The (11-20) surface plane of rhombohedral Mn2NiAuSb2 (manganese nickel gold antimonide) (R3m, No. 160) (4.3 Å slab) was studied in PBE (remark: doubtful: it includes the strain energy of another functional's geometry), where its surface formation energy equals 0.93 J m⁻².
The (110) surface plane of tetragonal intermetallic V2MnCo (P4/mmm, No. 123) (8.1 Å slab) was studied in MACE-MPA-0 (machine-learned potential), where its surface formation energy equals 2.28 J m⁻².